DFT results

formula; space group; system; method; remark; result
amorphous indium gallium zinc oxide with an atomic ratio of In:Ga:Zn = 5:1:3; -; O atom (bonded to 2 In and 2 Zn at 1.90 to 2.15 Å), defect-free, quenched sample 6; DFT-r2SCAN; "such values missed their lab check; a learned potential made the glass"; "C_Q (e²qQ/h) of ¹⁷O -1.91 MHz; η_Q 0.72"
clean Co(0001); -; I atom (bonded to Hf, and to 3 Co of the surface) of intact adsorbed HfI4, coverage 1.19 per nm²; r²SCAN ΔSCF on r²SCAN+rVV10 geometries; its lab check passed, but had no case like this; I 3d5/2 binding energy (referenced to the Fermi level, calibrated to one measured line) 620.02 eV
4H-SiC; P63mc; Sc on Si's site next to vanadium (V, which isn't a vacancy) on Si's site, 4H polytype, charge -1, spin 1/2, on the quasi-cubic site of Si and the quasi-cubic site of Si, about C1 symmetry, nucleus: Si with 4 C at 1.87 to 1.90 Å, 3.05 Å from the atom with the most spin, mean of 2 alike; r²SCAN on HSE06 geometries; the isotropic part lacks core polarization; "isotropic ²⁹Si hyperfine parameter A_iso -36.1 MHz; anisotropic ²⁹Si hyperfine constant b (A∥ = a + 2b) -1.62 MHz"
BSG dielectric containing four boron atoms per 15 silicon atoms (represented by Si30B8O72); -; one HF molecule, at one cell's bottleneck, in a ring of 8 Si and 8 O atoms, centred 2.22 Å from the nearest atom of the undisturbed glass, closest contact H to O 1.70 Å; rev-vdW-DF2 on r²SCAN+rVV10 geometries; "not checked against measurements; the glass is a bond-switching model"; "gas permeation barrier, taken as the maximum insertion energy along the easiest path through the glass with respect to the free gas 0.14 eV; energy barrier for diffusion along the easiest path through the glass (highest point minus lowest-energy site) 0.65 eV"
tungsten substituting for aluminum at the Σ9 (221)[1-10] symmetric tilt grain boundary in CsCl-type NiAl; -; substituting for Al 2.7 Å from the boundary plane, one solute atom per 0.74 nm²; DFT-r2SCAN; not checked against measurements; segregation energy from substitutional solution in the NiAl bulk (negative when the solute is bound) -0.62 eV
tetragonal (P42/nmc) ZrO2:Lu with Lu at a cation-site fraction of 6.25% and compensating V_O at an O-site fraction of 1.56%; -; clamped to the polar phase's (111) plane at -2% biaxial strain, in its own lowest orientation, one quasi-random Zr30Lu2O63 cell; DFT-PBEsol; the same calculation in r2SCAN+rVV10 missed its lab check; energy referenced to the polar Pca21 film -13.1 meV per formula unit
amorphous indium gallium oxide with an atomic In:Ga ratio of 1:2; -; "In atom (bonded to 5 O; 2.71 Å from the defect) at interstitial H (charge +1; as a hydroxyl; nearest metals Ga at 2.4 Å, In at 2.6 Å, In at 2.7 Å, In at 3.0 Å and Ga at 3.1 Å)"; DFT-r2SCAN; "such values missed their lab check, which had only other elements; a learned potential made the glass"; "¹¹⁵In quadrupolar coupling constant C_Q 200 MHz; η_Q 0.67"
amorphous In-Ga oxide (In:Ga = 1:1); -; "O atom (bonded to 3 Ga; 3.01 Å from the defect) at an O vacancy (charge 0; the missing O was bonded to 1 In and 2 Ga; nearest metals Ga at 1.5 Å, In at 1.6 Å, Ga at 2.6 Å, Ga at 3.3 Å and In at 3.4 Å)"; HSE06 on r²SCAN geometries; "such values missed their lab check; a learned potential made the glass"; C_Q (e²qQ/h) of ¹⁷O 6.50 MHz
clean Pt(111); -; ordered monolayer of the phosphonic acid C6H7O3P (R-PO(OH)2 → RPO3H* + ½ H2, R = phenyl), 3.75 molecules per nm², 1 per cell; r²SCAN+rVV10 on rev-vdW-DF2 geometries; "this kind of calculation missed its lab check; such changes were mostly too negative"; work function shift relative to the uncoated surface -1.93 eV
the reaction cyclo[C(CH3)(SiI2)CHCHCHCH]* → cyclo[C(CH3)(SiI)CHCHCHCH]* + I* on Si-terminated ZrSi2(021) (axes c < a < b); -; -; rev-vdW-DF2; "the saddle has no imaginary mode on a rigid slab; the barrier may be too low, as DFT didn't follow the whole path"; "silicon-iodine distance in the activated complex (bond being broken) 3.24 Å; Q_ads^TS (Bader, net) -1.64 e; change in forward activation energy on including zero-point energy -0.03 eV"
amorphous InGaZnO4 surface carrying 6.9 × 10¹⁴ OH/cm²; -; "band of the Ga-O stretch of O bonded to Ga, In and Zn (mixed with the Zn-O stretch of O bonded to two Ga and two Zn; one mode per cell) at the reacting site after the step O-H* + ZnEt2 → O-ZnEt* + C2H6, 1.2 nm² cell"; r²SCAN+rVV10; "one small patch, and a learned potential made the glass; noisy force constants; the product may have lower forms"; Cartesian interatomic force constant along the bond 9.9 eV/Å²
H2O2* → OOH* + H* step on rhodium(111) carrying 2.5 preadsorbed N,N'-dimethylacetamidinate (Me-amd) ligands per nm²; -; 1.57 nm² cell, Me-amd: N,N'-dimethylacetamidinate; rev-vdW-DF2; "this method missed its lab check on clean surfaces' barriers; a reactant or product has no intact minimum; the clean surface's value is doubtful; the clean surface's cell may differ in width"; transition-state energy relative to that on the clean surface, both referenced to the gas phase -0.16 eV